Simulation summary

We ran harmonic transition-state theory on RPBE//rev-vdW-DF2 on the reaction HCOOH* → HCO* + OH* on Rh(111) precovered with 2.5 Me-amd per nm² (1.57 nm² cell, Me-amd: N,N'-dimethylacetamidinate) (remark: the barrier may be too high, as the path starts above the reactants' lowest state) and found that its log10 of the forward rate constant in s⁻¹ (200 °C) is -1.0, its log10 of the forward rate constant in s⁻¹ (300 °C) is 1.1, its log10 of the forward rate constant in s⁻¹ (400 °C) is 2.6 and its log10 of the backward rate constant in s⁻¹ (300 °C, per site at unit coverages) is 6.7.
We ran harmonic transition-state theory on r2SCAN+rVV10//rev-vdW-DF2 on the reaction Ir(C2H4)2(Cp)* + O* → Ir(cyclo[CCHCHCHCH])(C2H4)2* + OH* on Ir(211) (remark: the same calculation in rev-vdW-DF2 missed its lab check on barriers; an adsorbate's ring lies on the surface, and has nearly left its metal; the barrier may be too low, as DFT didn't follow the whole path; the barrier may be far too high, as the path may not begin at the reactant's lowest pose) and found that its log10 of the forward rate constant in s⁻¹ (200 °C, per site at unit coverages) is -8.7, its log10 of the forward rate constant in s⁻¹ (300 °C, per site at unit coverages) is -5.0, its log10 of the forward rate constant in s⁻¹ (400 °C, per site at unit coverages) is -2.3 and its log10 of the backward rate constant in s⁻¹ (300 °C, per site at unit coverages) is -9.7.